Calculated properties

When Au₂Si (P6₃/mmc, hexagonal) is calculated with GGA-PBEsol, the formation energy is 0.2 eV per atom.
We ran MACE-MPA-0 (machine-learned potential) on cobalt ditelluride (P6₃/mmc, hexagonal) (remark: doubtful: it includes the strain energy of another functional's geometry) and found that its formation energy is -0.1 eV per atom. As measured, CoTe2 (Pnnm) has a formation enthalpy of -19.5 kcal/mol (measured at 603-723 K, corrected to 298 K with estimated heat capacity change, emf cell).